Li4NbSnF12 in C2/m, monoclinic was studied in PET-MAD-S 1.6 (machine-learned potential), where its volume equals 10.6 Å³/atom.
Within HSE06 hybrid DFT, Si substituting for Ge in Ca3PdGa3Ge2 in P31m (1 in 6) is found to have a substitution energy of 0.35 eV.
InAl5As4Sb2 in P3m1, trigonal was studied in r2SCAN meta-GGA, where its lattice constant a equals 4.160 Å and its lattice constant c equals 20.68 Å.
Ba2PtCu in R3m was studied in rev-vdW-DF2, where its density of states within about 0.4 eV of the Fermi level equals 0.733 states/eV per atom.
Pb5Se2Te3(11-20) surface in R-3m, rhombohedral (6.7 Å film) was studied in r2SCAN meta-GGA, where its ionization energy equals 4.56 eV.
Within HSE06 hybrid DFT, CaNiIn4(110) surface in Cmcm, orthorhombic (12.7 Å film) is found to have a density of states within about 0.2 eV of the Fermi level of 0.375 states/eV per atom.
B2 YIn in Pm-3m, cubic was studied in HSE06 hybrid DFT, where its density of states within about 0.4 eV of the Fermi level equals 0.442 states/eV per atom.
La4Pt3Pb in Pmm2 was studied in HSE06 hybrid DFT, where its density of states within about 0.4 eV of the Fermi level equals 0.549 states/eV per atom.